DFT results

Hf5 Ni3 in P4/mmm, No. 123; SevenNet-0 (machine-learned potential); stiffness matrix element C44 18.97 GPa; νH 0.422; longitudinal sound velocity vl (polycrystalline) 3.535 km/s; S-wave velocity of the polycrystalline material 1.301 km/s; elastic-constant Debye temperature TD 169.1 K
Pd5PbSb in P4/mmm; PET-MAD-S 1.6 (machine-learned potential); stiffness matrix element C44 53.20 GPa; νH 0.359; longitudinal sound velocity vl (polycrystalline) 3.924 km/s; S-wave velocity of the polycrystalline material 1.842 km/s; elastic-constant Debye temperature TD 236.0 K
Cu1 S2 Tl1 in P-4m2, No. 115; MACE-MPA-0 (machine-learned potential); stiffness matrix element C44 17.71 GPa; νH 0.349; longitudinal sound velocity vl (polycrystalline) 3.535 km/s; S-wave velocity of the polycrystalline material 1.701 km/s; elastic-constant Debye temperature TD 200.4 K
C5 Nb1 Zr4 in I4/m, No. 87; SevenNet-l3i5 (machine-learned potential); stiffness matrix element C44 133.1 GPa; νH 0.229; longitudinal sound velocity vl (polycrystalline) 8.055 km/s; S-wave velocity of the polycrystalline material 4.776 km/s; elastic-constant Debye temperature TD 673.4 K